| formula | symmetry | functional | computed energy gap [eV] |
|---|---|---|---|
| YScCo2Ga | Imm2, #44 | r²SCAN | 0.00 |